We ran PBEsol+SOC on Mg₄Pt₄Zn₃In (P4̄3m) (remark: doubtful: it includes the strain energy of another functional's geometry) and found that its energy of mixing from MgPtIn and MgPtZn in the F-43m structure is 18.88 meV/atom. We ran WC on Mg₂Pt₂ZnIn (P4̄m2) (remark: doubtful: it includes the strain energy of another functional's geometry) and found that its energy of mixing from MgPtIn and MgPtZn in the F-43m structure is 22.95 meV/atom.